1. La2NiAl4Ge2 (space group I4/mmm): WC density of states within about 0.4 eV of the Fermi energy 0.456 states/eV per atom
2. RbGaBiH (space group P3m1), neutral vacancy on the Bi sublattice (V_Bi), supercell size: 36 atoms, reference: pure elements: r²SCAN+D3(BJ)-ATM (remark: doubtful) formation energy 2.56 eV
3. Ta2W2Se7Te (space group Pm), Nb substituting for Ta (next to 6 Se), 25% Nb: rVV10 density of states within about 0.4 eV of the Fermi energy 0.515 states/eV per atom
4. YScAs (space group P4/nmm), (100) slab, film 8.1 angstroms in thickness: LDA work function Φ 3.54 eV
5. Ra2PbTeO6 (space group Fm-3m), In at the Pb position (In_Pb), 1/4 substitution: PET-MAD-S 1.6+D3(BJ) (machine-learned potential) substitution energy 0.01 eV
6. Pt3TeS5, neutral S vacancy (site 5 of 5) in a sheet, 27-atom cell, from the pure elements: MACE-MPA-0 (machine-learned potential) formation energy 2.12 eV
7. CoNi2B (space group Cmcm): MACE-MPA-0 (machine-learned potential) bulk modulus 218 GPa
8. TlCdSbCl6 (space group P312), (11-20) surface, 10.2 Å film: HSE06 computed energy band gap 4.30 eV
9. Bi4Sb2Se4Te5 (space group Cm), free-standing 2D crystal, 2L: HSE06+D3 (remark: doubtful) electron affinity χ 4.52 eV
10. Zr5Te4 (space group I4/m), Y at the Zr position (Y_Zr) (12-fold site), 1/15 substitution: r²SCAN density of states within about 0.4 eV of the Fermi energy 0.691 states/eV per atom
11. ordered SnSe0.5S0.5 (space group Pm): M06-SX median optical excitation energy 3.024 eV
12. CsBr2 (space group I4/mmm), (100) slab, film 12.2 angstroms in thickness: HSE06 surface formation energy 0.19 J/m^2
13. Sc3RhGaAl2Ge2 (space group Amm2): r²SCAN bulk modulus 113 GPa
14. TiAu2Zn2 (space group Cmcm), (001) slab, film 8.6 angstroms in thickness: PBEsol work function Φ 4.57 eV
15. B11 TiAu, Cu at the Au position (Cu_Au), 1/16 substitution: PET-MAD-S 1.6 (machine-learned potential) substitution energy 0.72 eV
16. Sr4Mg3Al (space group P4/mmm): PBEsol density of states within about 0.2 eV of the Fermi energy 0.773 states/eV per atom, Hill-averaged shear modulus G_H 15.21 GPa, Hill-averaged Young's modulus 37.53 GPa, C11 34.75 GPa, C12 18.27 GPa, C13 18.35 GPa